Computed values

crystal, space group, system, theory, remark, result
"hydroxylated wurtzite ZnO(0001), with 5.6 bridging OH per nm²", -, "etch step *Zn + *OH + HF(g) + HF(g) → *Zn-F + HF(g) + H2O(g) (HF turning OH into H2O, with a second HF as the proton's relay), 1.08 nm² cell", r²SCAN+rVV10, the polar slab has an unscreened field; the saddle covers only a later part of the step, "Zn-F distance at the transition state (a bond that the reaction forms) 2.46 Å; F-H distance at the transition state (a bond that the reaction forms) 1.04 Å; O-H distance at the transition state (a bond that the reaction forms) 0.98 Å; F-H bond length at the saddle point, shorter of two broken bonds 1.28 angstrom; transition-state F-H bond length, longer of the two bonds broken 1.79 angstrom; O-Zn distance at the transition state (a bond that the reaction breaks, shortest of 3) 2.07 Å"
Al3Ni2, P-3m1, "Ga diffusion by exchange with a vacancy, replacing aluminum, with an aluminum-site vacancy as its partner", r2SCAN meta-GGA, -, "net atomic charge of Ga from Bader analysis, lowest-energy state -0.03 e; Ga magnetic moment in the lowest-energy configuration 0 μB; relaxation volume in the lowest-energy state -5.1 Å3; d_min(Ga-Ni) in the lowest-energy configuration 2.42 angstrom; d_min(Ga-Al) in the lowest-energy configuration 2.70 angstrom"
aqueous cleavage of the Si-Si bond of SiH(OSiH3)2-SiH3 (a cluster model of silicon's native oxide) by water (helped by NH3), -, "3 additional explicit water molecules, 1 M etchant, associative pathway, not the lowest path found", PBE0-D3(BJ)/SMD//B3LYP-D4, this method missed its lab check, Gibbs free energy of activation ΔG‡ at 25 °C for the greatest climb from the reactants or any previously reached minimum 52.5 kJ mol⁻¹
titanium (Ti), P6_3/mmc, "La diffusion by exchange with a vacancy, replacing titanium, with a titanium-site vacancy as its partner", RPBE on r²SCAN geometries, not checked against measurements, "in-plane migration barrier, (001) plane 1.21 eV; upper bound on the migration barrier for three-dimensional diffusion 1.26 eV; highest saddle-point energy for solute jumps, relative to the most stable solute–vacancy pair 1.21 eV; solute–vacancy binding energy (positive = attractive) 1.06 eV"